Calculated properties

The etch step Cl2(g) → Cl (held as an anion, near the surface but with no covalent bond to it) + Cl (on the site's neighbour Si and the site's own Si), with the surface's Si-Si (the named bond) parted (the first reaction of Cl2 near the Si-Si back bond of (*Ge)(*Si)SiCl2; once the site has reacted with 1 Cl2; Ge in place of one of the site's Si neighbours) on Si(100)-(2×1):Cl with one Cl per dimer atom (1.18 nm² cell) was studied in HSE06-D3(BJ)//r2SCAN+rVV10 (remark: includes the strain of a crowded layer; its k-points omit Γ, so the gap may be too wide), where its computed initial thin-slab band gap including surface states equals 1.93 eV, its E_HOMO (slab, before reaction, vs. vacuum) equals -6.42 eV, its lowest unoccupied orbital energy of the initial slab on the absolute vacuum scale equals -4.49 eV, its computed thin-slab bandgap (transition state, surface states included) equals 1.37 eV and its computed gap between the highest occupied and lowest unoccupied levels of the thin slab with adsorbed products, including surface states equals 1.51 eV.
The etch step (*N)2(*NH)SiH + H2O(g) → (*N)2SiH(OH)···*NH2 (H2O adding across the Si-N back bond (to *NH)) on β-phase Si₃N₄(0001) with 6.0 Si-H and 6.0 NH per square nanometre (1.50 nm² cell) was studied in HSE06-D3(BJ)//r2SCAN+rVV10, where its computed initial thin-slab band gap including surface states equals 4.91 eV, its E_HOMO (slab, before reaction, vs. vacuum) equals -5.74 eV, its lowest unoccupied orbital energy of the initial slab on the absolute vacuum scale equals -0.83 eV, its computed thin-slab bandgap (transition state, surface states included) equals 4.99 eV and its computed gap between the highest occupied and lowest unoccupied levels of the thin slab with adsorbed products, including surface states equals 4.96 eV.
Within HSE06-D3(BJ)//r2SCAN+rVV10, the etch step (*O)3Si(OH) + H2O(g) → (*O)2Si(OH)2 + *OH (H2O breaking the Si-O back bond) on α-quartz SiO₂(101̄0) with 7.6 vicinal silanols per nm² (1.31 nm² cell) is found to have a computed initial thin-slab band gap including surface states of 7.54 eV, an E_HOMO (slab, before reaction, vs. vacuum) of -9.41 eV, a lowest unoccupied orbital energy of the initial slab on the absolute vacuum scale of -1.87 eV, a computed thin-slab bandgap (transition state, surface states included) of 7.23 eV and a computed gap between the highest occupied and lowest unoccupied levels of the thin slab with adsorbed products, including surface states of 7.49 eV.